Relaxed structures from a DFT study of the step O-H* + Hf(NMe2)4 → O-Hf(NMe2)3* + HNMe2 on β-Si3N4(0001) with 6.0 OH and 6.0 NH per nm²

They can include metastable forms, forms that only their symmetry keeps from distorting, and reference structures, such as a clean host or a free molecule. Many lattices were held, and may come from another functional. Learned potentials proposed many of the starting structures, and made any amorphous part.

A slab (6 C, 53 H, 1 Hf, 63 N, 9 O and 45 Si atoms), relaxed in r2SCAN+rVV10 with the first 60 atoms held:
177
Lattice="13.1581 0 0 -6.5791 11.3953 0 0 0 23" pbc="T T F"
H 10.907 0.976 4.75
H 6.859 1.361 4.75
H 1.971 1.461 4.75
H 4.328 4.775 4.75
H 0.28 5.159 4.75
H 8.55 5.26 4.75
H -2.251 8.573 4.75
H 6.859 8.958 4.75
H 1.971 9.058 4.75
H 4.546 1.866 5.11
H -0.657 2.727 5.11
H 9.269 3.005 5.109
H -2.033 5.664 5.11
H 5.922 6.525 5.11
H 2.689 6.803 5.109
H 4.546 9.463 5.11
H -0.657 10.323 5.11
H -3.89 10.602 5.109
N 8.772 0 5.947
Si 10.487 0.212 5.947
Si 7.731 1.379 5.947
Si 1.52 2.207 5.947
N -0.203 2.392 5.947
N 4.609 2.426 5.947
N 8.752 2.779 5.947
N 2.193 3.798 5.947
Si 3.908 4.011 5.947
Si 1.152 5.177 5.947
Si 8.099 6.006 5.947
N -1.97 6.225 5.947
N 6.376 6.191 5.947
N 2.173 6.577 5.947
N -4.386 7.597 5.947
Si -2.672 7.809 5.947
Si 7.731 8.975 5.947
Si 1.52 9.804 5.947
N -0.203 9.989 5.947
N 4.609 10.023 5.947
N -4.406 10.375 5.947
N 4.386 0 7.399
N 10.985 1.02 7.399
N 1.97 1.372 7.399
N 6.783 1.406 7.399
Si 5.059 1.591 7.399
Si -1.152 2.42 7.399
Si 9.251 3.586 7.399
N -2.193 3.799 7.399
N 4.406 4.818 7.399
N 0.203 5.205 7.399
N 8.549 5.171 7.399
Si -1.52 5.389 7.399
Si 5.427 6.218 7.399
Si 2.672 7.384 7.399
N 4.386 7.597 7.399
N -2.173 8.617 7.399
N 1.97 8.969 7.399
N 6.782 9.003 7.399
Si 5.059 9.188 7.399
Si -1.152 10.017 7.399
Si -3.908 11.183 7.399
Si 10.493 0.2 8.848
Si 1.505 2.209 8.847
N -0.22 2.401 8.848
N 8.766 2.791 8.847
Si 3.915 3.993 8.848
Si 1.161 5.19 8.847
Si 8.083 6.007 8.846
N 6.357 6.192 8.85
N 2.188 6.589 8.849
Si 7.739 8.987 8.845
Si 1.51 9.808 8.845
N 4.617 10.008 8.848
N -4.397 10.388 8.847
N 8.774 0.003 8.867
Si 7.739 1.391 8.85
N 4.615 2.405 8.852
N 2.193 3.799 8.872
N -1.966 6.211 8.851
N 8.768 7.595 8.866
Si -2.671 7.799 8.854
N -0.218 9.989 8.85
N 11.001 0.997 10.297
N 1.94 1.374 10.299
N 6.801 1.426 10.303
Si 5.082 1.576 10.314
Si -1.166 2.412 10.309
Si 9.244 3.601 10.31
N 4.417 4.787 10.301
N 0.219 5.231 10.298
N 8.52 5.171 10.295
Si -1.503 5.396 10.316
Si 5.415 6.198 10.313
Si 2.671 7.407 10.308
N -2.187 8.598 10.307
N 1.987 8.988 10.285
N 6.798 9.024 10.295
Si 5.077 9.183 10.31
Si -1.161 9.99 10.316
Si -3.911 11.199 10.308
N -2.194 3.806 10.412
N 4.392 7.593 10.413
N -2.194 11.388 10.405
N -0.17 2.43 11.715
N 4.567 2.435 11.718
N 8.763 2.725 11.712
N -2.01 6.25 11.734
N 6.409 6.209 11.723
N 2.183 6.532 11.715
N -0.135 9.973 11.671
N 4.577 10.041 11.721
N -4.402 10.331 11.718
Si 10.478 0.225 11.765
Si 7.727 1.347 11.776
Si 1.531 2.216 11.762
Si 3.892 4.011 11.766
Si 1.155 5.158 11.76
Si 8.115 6.013 11.758
Si -2.679 7.84 11.795
Si 7.732 8.953 11.755
Si 1.546 9.815 11.754
N 8.785 0 11.897
N 2.193 3.796 11.901
N 8.766 7.591 11.889
H 4.115 1.807 12.384
H 9.539 2.626 12.369
H -0.469 3.155 12.37
H -2.509 5.624 12.37
H 2.959 6.437 12.373
H 6.109 6.936 12.374
H 4.089 9.421 12.37
H -3.622 10.234 12.371
H -0.627 10.093 12.548
H 8.468 4.21 12.942
H -0.591 5.746 12.904
H 6.004 9.562 12.944
H 1.872 0.416 12.958
H 11.859 1.417 12.97
H 6.037 1.986 12.999
H 5.27 5.2 12.975
H 1.869 8.033 12.959
O 10.947 1.091 13.069
O 2.029 1.372 13.068
O 6.781 1.37 13.101
O 4.356 4.878 13.072
O 0.153 5.129 13.05
O 8.64 5.164 13.055
O -2.235 8.708 13.076
O 6.743 8.935 13.059
O 2.073 8.98 13.058
H 3.935 1.061 14.56
H -1.266 11.343 14.638
H 1.086 7.397 14.917
H 8.004 6.656 15.011
H 8.227 8.403 14.972
H -0.539 6.722 15.071
Hf -2.253 8.835 15.1
C 4.441 0.321 15.196
C 0.192 7.386 15.556
C 8.402 7.506 15.581
N -3.035 10.633 15.568
H 1.791 0.415 15.653
H 1.488 9.742 15.689
N -0.354 8.716 15.753
N -3.342 7.334 15.876
H 4.835 0.851 16.076
H 9.763 5.233 16.063
C 0.608 9.627 16.337
C -4.212 11.104 16.267
H 0.468 6.909 16.508
H 7.807 7.619 16.5
H -4.863 10.266 16.53
H 0.162 10.612 16.486
C -3.079 6.126 16.623
H -2.014 6.032 16.846
H 2.638 0.229 17.197
H 0.955 9.262 17.314
H 9.536 6.123 17.579

A slab (6 C, 53 H, 1 Hf, 63 N, 9 O and 45 Si atoms), relaxed in rev-vdW-DF2 with the first 60 atoms held:
177
Lattice="13.1581 0 0 -6.5791 11.3953 0 0 0 23" pbc="T T F"
H 10.907 0.976 4.75
H 6.859 1.361 4.75
H 1.971 1.461 4.75
H 4.328 4.775 4.75
H 0.28 5.159 4.75
H 8.55 5.26 4.75
H -2.251 8.573 4.75
H 6.859 8.958 4.75
H 1.971 9.058 4.75
H 4.546 1.866 5.11
H -0.657 2.727 5.11
H 9.269 3.005 5.109
H -2.033 5.664 5.11
H 5.922 6.525 5.11
H 2.689 6.803 5.109
H 4.546 9.463 5.11
H -0.657 10.323 5.11
H -3.89 10.602 5.109
N 8.772 0 5.947
Si 10.487 0.212 5.947
Si 7.731 1.379 5.947
Si 1.52 2.207 5.947
N -0.203 2.392 5.947
N 4.609 2.426 5.947
N 8.752 2.779 5.947
N 2.193 3.798 5.947
Si 3.908 4.011 5.947
Si 1.152 5.177 5.947
Si 8.099 6.006 5.947
N -1.97 6.225 5.947
N 6.376 6.191 5.947
N 2.173 6.577 5.947
N -4.386 7.597 5.947
Si -2.672 7.809 5.947
Si 7.731 8.975 5.947
Si 1.52 9.804 5.947
N -0.203 9.989 5.947
N 4.609 10.023 5.947
N -4.406 10.375 5.947
N 4.386 0 7.399
N 10.985 1.02 7.399
N 1.97 1.372 7.399
N 6.783 1.406 7.399
Si 5.059 1.591 7.399
Si -1.152 2.42 7.399
Si 9.251 3.586 7.399
N -2.193 3.799 7.399
N 4.406 4.818 7.399
N 0.203 5.205 7.399
N 8.549 5.171 7.399
Si -1.52 5.389 7.399
Si 5.427 6.218 7.399
Si 2.672 7.384 7.399
N 4.386 7.597 7.399
N -2.173 8.617 7.399
N 1.97 8.969 7.399
N 6.782 9.003 7.399
Si 5.059 9.188 7.399
Si -1.152 10.017 7.399
Si -3.908 11.183 7.399
N 8.774 0.004 8.885
Si 10.496 0.206 8.864
Si 7.732 1.39 8.867
Si 1.509 2.204 8.863
N -0.22 2.405 8.86
N 4.612 2.404 8.864
N 8.769 2.789 8.859
N 2.194 3.799 8.892
Si 3.918 3.999 8.864
Si 1.154 5.189 8.863
Si 8.087 6.001 8.862
N -1.968 6.211 8.863
N 6.357 6.194 8.862
N 2.19 6.587 8.861
N 8.767 7.595 8.884
Si -2.669 7.807 8.87
Si 7.732 8.986 8.861
Si 1.515 9.802 8.861
N -0.217 9.99 8.862
N 4.615 10.007 8.86
N -4.394 10.386 8.859
N 11.01 0.994 10.327
N 1.932 1.369 10.327
N 6.801 1.435 10.334
Si 5.076 1.581 10.34
Si -1.158 2.416 10.333
Si 9.243 3.592 10.336
N 4.425 4.783 10.332
N 0.219 5.241 10.328
N 8.513 5.166 10.325
Si -1.509 5.403 10.342
Si 5.424 6.2 10.338
Si 2.67 7.398 10.332
N -2.184 8.596 10.338
N 1.986 8.985 10.314
N 6.797 9.033 10.324
Si 5.07 9.189 10.334
Si -1.152 9.992 10.34
Si -3.913 11.19 10.332
N -2.193 3.808 10.433
N 4.393 7.592 10.434
N -2.194 11.387 10.425
N -0.138 9.975 11.715
Si 10.485 0.23 11.811
Si 7.719 1.349 11.824
Si 1.53 2.209 11.806
N -0.178 2.44 11.763
N 4.563 2.424 11.768
N 8.775 2.726 11.76
Si 3.898 4.014 11.812
Si 1.149 5.162 11.806
Si 8.115 6.005 11.803
N -2.011 6.242 11.786
N 6.402 6.218 11.773
N 2.195 6.535 11.764
Si -2.673 7.847 11.843
Si 7.725 8.956 11.8
Si 1.548 9.808 11.8
N 4.575 10.031 11.771
N -4.392 10.335 11.767
N 8.786 0 11.945
N 2.193 3.796 11.948
N 8.766 7.591 11.935
H 4.076 1.788 12.418
H 9.575 2.601 12.401
H -0.464 3.199 12.402
H -2.546 5.61 12.404
H 2.996 6.41 12.404
H 6.113 6.979 12.407
H 4.05 9.406 12.404
H -3.587 10.207 12.402
H -0.653 10.055 12.595
H -0.637 5.734 12.921
H 1.894 0.378 12.964
H 11.874 1.462 12.989
H 5.997 1.989 13.019
H 8.5 4.176 12.958
H 5.284 5.243 12.994
H 1.912 7.998 12.975
H 5.959 9.549 12.962
O 10.96 1.112 13.117
O 2.036 1.347 13.113
O 4.367 4.899 13.12
O 0.129 5.128 13.098
O 8.653 5.144 13.102
O -2.233 8.732 13.131
O 6.721 8.934 13.108
O 2.091 8.96 13.106
O 6.762 1.383 13.155
H 3.907 1.095 14.689
H -1.267 11.387 14.747
H 1.131 7.403 15.026
H 7.984 6.615 15.102
H 8.184 8.381 15.055
H -0.5 6.701 15.16
Hf -2.254 8.836 15.177
C 4.429 0.345 15.316
H 1.763 0.398 15.749
C 0.219 7.382 15.655
C 8.381 7.48 15.668
N -3.037 10.636 15.672
N -0.347 8.712 15.837
H 1.494 9.763 15.77
N -3.352 7.326 15.946
H 9.778 5.213 16.125
H 4.816 0.869 16.214
C 0.605 9.64 16.42
C -4.23 11.084 16.367
H 0.491 6.915 16.624
H 7.794 7.585 16.604
H -4.876 10.231 16.622
H 0.148 10.63 16.567
C -3.066 6.114 16.69
H -1.99 6.029 16.906
H 2.609 0.212 17.31
H 0.957 9.28 17.408
H 9.551 6.102 17.658

A slab (6 C, 53 H, 1 Hf, 63 N, 9 O and 45 Si atoms), relaxed in PBEsol with the first 60 atoms held:
177
Lattice="13.1581 0 0 -6.5791 11.3953 0 0 0 23" pbc="T T F"
H 10.907 0.976 4.75
H 6.859 1.361 4.75
H 1.971 1.461 4.75
H 4.328 4.775 4.75
H 0.28 5.159 4.75
H 8.55 5.26 4.75
H -2.251 8.573 4.75
H 6.859 8.958 4.75
H 1.971 9.058 4.75
H 4.546 1.866 5.11
H -0.657 2.727 5.11
H 9.269 3.005 5.109
H -2.033 5.664 5.11
H 5.922 6.525 5.11
H 2.689 6.803 5.109
H 4.546 9.463 5.11
H -0.657 10.323 5.11
H -3.89 10.602 5.109
N 8.772 0 5.947
Si 10.487 0.212 5.947
Si 7.731 1.379 5.947
Si 1.52 2.207 5.947
N -0.203 2.392 5.947
N 4.609 2.426 5.947
N 8.752 2.779 5.947
N 2.193 3.798 5.947
Si 3.908 4.011 5.947
Si 1.152 5.177 5.947
Si 8.099 6.006 5.947
N -1.97 6.225 5.947
N 6.376 6.191 5.947
N 2.173 6.577 5.947
N -4.386 7.597 5.947
Si -2.672 7.809 5.947
Si 7.731 8.975 5.947
Si 1.52 9.804 5.947
N -0.203 9.989 5.947
N 4.609 10.023 5.947
N -4.406 10.375 5.947
N 4.386 0 7.399
N 10.985 1.02 7.399
N 1.97 1.372 7.399
N 6.783 1.406 7.399
Si 5.059 1.591 7.399
Si -1.152 2.42 7.399
Si 9.251 3.586 7.399
N -2.193 3.799 7.399
N 4.406 4.818 7.399
N 0.203 5.205 7.399
N 8.549 5.171 7.399
Si -1.52 5.389 7.399
Si 5.427 6.218 7.399
Si 2.672 7.384 7.399
N 4.386 7.597 7.399
N -2.173 8.617 7.399
N 1.97 8.969 7.399
N 6.782 9.003 7.399
Si 5.059 9.188 7.399
Si -1.152 10.017 7.399
Si -3.908 11.183 7.399
N 8.773 0.004 8.882
Si 10.494 0.206 8.857
Si 7.732 1.388 8.862
Si 1.51 2.205 8.856
N -0.217 2.407 8.854
N 4.61 2.404 8.859
N 8.768 2.785 8.853
N 2.193 3.799 8.889
Si 3.917 3.998 8.857
Si 1.155 5.188 8.857
Si 8.088 6.002 8.855
N -1.971 6.214 8.857
N 6.36 6.195 8.856
N 2.191 6.585 8.855
N 8.766 7.595 8.881
Si -2.672 7.808 8.866
Si 7.732 8.984 8.854
Si 1.517 9.804 8.855
N -0.214 9.991 8.857
N 4.613 10.009 8.854
N -4.395 10.383 8.853
N 11.014 0.995 10.312
N 1.932 1.364 10.314
N 6.796 1.433 10.323
Si 5.071 1.579 10.332
Si -1.156 2.419 10.324
Si 9.246 3.586 10.326
N 4.429 4.785 10.316
N 0.215 5.244 10.314
N 8.514 5.16 10.31
Si -1.514 5.402 10.331
Si 5.426 6.203 10.328
Si 2.675 7.396 10.321
N -2.186 8.599 10.331
N 1.995 8.984 10.298
N 6.792 9.035 10.31
Si 5.065 9.189 10.325
Si -1.15 9.994 10.332
Si -3.911 11.187 10.321
N -2.193 3.807 10.425
N 4.395 7.592 10.427
N -2.195 11.386 10.414
N -0.138 9.964 11.703
Si 10.482 0.232 11.792
Si 7.712 1.347 11.814
Si 1.534 2.21 11.788
N -0.177 2.446 11.757
N 4.553 2.422 11.759
N 8.782 2.719 11.752
Si 3.896 4.019 11.792
Si 1.146 5.164 11.789
Si 8.118 6 11.784
N -2.018 6.237 11.777
N 6.402 6.222 11.765
N 2.202 6.532 11.756
Si -2.677 7.845 11.829
Si 7.721 8.951 11.781
Si 1.549 9.806 11.782
N 4.57 10.028 11.765
N -4.389 10.329 11.758
N 8.783 -0.001 11.938
N 2.191 3.798 11.94
N 8.764 7.588 11.927
H 4.015 1.792 12.381
H 9.604 2.545 12.36
H -0.432 3.249 12.363
H -2.6 5.61 12.366
H 3.026 6.353 12.361
H 6.147 7.028 12.367
H 3.992 9.409 12.367
H -3.567 10.163 12.367
H -0.672 9.882 12.577
H 8.548 4.139 12.843
H -0.686 5.715 12.819
H 1.938 0.352 12.858
H 11.874 1.524 12.869
H 5.942 1.973 12.909
H 5.286 5.305 12.873
H 1.968 7.96 12.853
H 5.913 9.521 12.863
O 8.669 5.111 13.05
O 10.974 1.142 13.064
O 2.057 1.323 13.064
O 6.732 1.409 13.117
O 4.38 4.933 13.065
O 0.1 5.135 13.052
O -2.23 8.731 13.116
O 2.103 8.928 13.056
O 6.691 8.923 13.059
H 5.223 0.036 14.798
H 3.762 1.069 14.769
H 8.185 8.225 15.014
H 8.095 6.452 15.148
H -0.413 6.767 15.112
H 1.182 7.563 15.067
Hf -2.261 8.826 15.168
C 4.323 0.33 15.379
C 8.433 7.368 15.675
C 0.251 7.466 15.663
N -3.08 10.579 15.714
H 1.677 0.256 15.853
N -0.383 8.75 15.878
N -3.308 7.316 15.979
H 1.409 9.873 15.966
H 4.691 0.854 16.287
H 9.926 5.228 16.33
C -4.274 10.948 16.438
H 0.513 6.968 16.622
H 7.821 7.484 16.596
C 0.484 9.687 16.551
H -4.88 10.057 16.672
H -0.024 10.652 16.707
C -2.962 6.192 16.812
H -1.88 6.178 17.026
H 2.554 0.056 17.397
H 0.794 9.303 17.547
H -3.498 6.231 17.785
